With transition-state theory on ωB97M(2)//PBE0-D3(BJ), we obtain for the gas-phase reaction Si(OtBu)4 + NH3 → Si(NH2)(OtBu)3 + tBuOH (remark: not checked against measurements; the barrier from the reactants' complex may be much higher) a log10 of the rate per molecule in s⁻¹ under 100 Pa of the co-reactant (200 °C) of -16.6, a log10 of the rate per molecule in s⁻¹ under 100 Pa of the co-reactant (300 °C) of -13.3 and a log10 of the rate per molecule in s⁻¹ under 100 Pa of the co-reactant (400 °C) of -10.9.
Calculations on the gas-phase reaction SiH2I2 + H2O → SiH2I(OH) + HI with transition-state theory on ωB97M-V//PBE0-D3(BJ) (remark: not checked against measurements; the barrier from the reactants' complex may be much higher) yield a log10 of the rate per molecule in s⁻¹ under 100 Pa of the co-reactant (200 °C) of -2.4, a log10 of the rate per molecule in s⁻¹ under 100 Pa of the co-reactant (300 °C) of -1.5 and a log10 of the rate per molecule in s⁻¹ under 100 Pa of the co-reactant (400 °C) of -0.9.